Computed values

At the PBEsol on HSE06 geometries level, C_O in monoclinic zirconia (P2_1/c) (charge -1, spin 1/2, on the O site with 4 Zr at a mean 2.21 Å, about C1 symmetry, nucleus: Zr with 6 O at 2.05 to 2.31 Å and 1 C at 2.28 Å, 2.28 Å from the atom with the most spin) (remark: this charge is never the stable one; the isotropic part lacks core polarization) shows a ⁹¹Zr anisotropic hyperfine coupling constant b (A∥ = a + 2b) of -17.7 MHz.

At the DD-PBE0 on HSE06 geometries level, F on O's site next to a vacancy of O in HfZrO4 (Pc) (polar orthorhombic phase, Hf and Zr in alternate (001) planes, charge 0, spin 1/2, on the O site with 2 Hf and 1 Zr at a mean 2.11 Å and the O site with 2 Hf and 2 Zr at a mean 2.19 Å, about C1 symmetry, nucleus: Zr with 6 O at 2.05 to 2.27 Å, 3.53 Å from the atom with the most spin) (remark: hardly checked against measurements for such a metal; the orbital term is left out, and may be large; the isotropic part lacks core polarization) shows a ⁹¹Zr anisotropic hyperfine coupling constant b (A∥ = a + 2b) of -5.64 MHz.